We ran GW (G₀W₀@r2SCAN) on Sr2CdSe3 (Immm) and found that its calculated E_gap is 2.65 eV. We ran PBEsol+DMFT on TaMoInC (P-6m2) and found that its calculated E_gap is 0.00 eV. We ran HSEsol on ordered Mg0.75Hg0.25S (Cmmm) and found that its calculated E_gap is 1.04 eV. We ran HSE06 on RbScO2 (P4/nmm) (at 3 GPa) and found that its calculated E_gap is 5.34 eV. We ran PBEsol on WNbCSn (P-6m2) and found that its calculated E_gap is 0.00 eV. We ran PBEsol+D3 on CdHgZn2Te4 (P-4m2) and found that its calculated E_gap is 0.79 eV. When MgPt2Ga (P4/mmm) is calculated with MS2, the calculated E_gap is 0.00 eV. Experimentally, unstrained ZnS (2H, P63mc) has a band gap of 3.91 eV (2 K, gap at Gamma). When wurtzite ZnS (P63mc) (+2% biaxial strain in the (10-10) plane) is calculated with DD-RSH-CAM, the calculated E_gap is 3.74 eV. When Sr2Ge4Te5S (C2/m) is calculated with HSE06, the calculated E_gap is 1.23 eV. When HfSnS4 (P3m1) (-1.5% biaxial strain parallel to (0001)) is calculated with PBE0-1/3, the calculated E_gap is 3.03 eV. When Ba2RhPd (R3m) (+0.75% axial strain in the [1-100] direction) is calculated with PBEsol, the calculated E_gap is 0.00 eV. We ran B1WC on SrTeO4 (R-3m) and found that its calculated E_gap is 1.38 eV. When LaPdSn (P-62m) (uniaxial [11-20] strain of +4.5%, laterally clamped) is calculated with LDA, the calculated E_gap is 0.00 eV. In experiments on ZrTe3 (P21/m), the band gap is 0 eV (monoclinic, a metal, no gap). When ZrTe3 (P2_1/m) is calculated with HISS, the calculated E_gap is 0.00 eV. When WRuCoPd (Pmmm) is calculated with r2SCAN, the calculated E_gap is 0.00 eV. Measurements on unstrained AlAs (cubic, F-43m) find a band gap of 2.16 eV (indirect). We ran HSE06 on NiAs-type AlAs (P6_3/mmc) (-1.2% biaxial strain parallel to (0001)) and found that its calculated E_gap is 0.00 eV.